DFT results

PtB (space group P-3m1)
functional: PBEsol with the coupling to phonons
linear specific heat coefficient: 0.49 mJ/(mol K²)

InGa₂Se₃ (space group Cm, #8)
functional: r2SCAN+rVV10
highest hole effective mass in any crystal direction: 1.68 m₀
vertical energy spacing from the valence band edge to the next band below: 1.26 eV
minimum interband spacing to the next-higher band over near-edge electron states: 0.74 eV
smallest energy separation to the next band among states near the valence band maximum: 1.16 eV
mean effective mass m* of the heavier charge carrier: 0.36 m₀

SrPbTi₂O₆ (space group P4mm, #99)
functional: HSE06 hybrid DFT
theoretical minimum vertical gap between the valence and conduction bands: 3.70 eV
calculated density: 6.55 g/cm^3

Li₂PdH₂ (space group I4/mmm, #139)
functional: HSE06 hybrid DFT
formation enthalpy: -0.50 eV/atom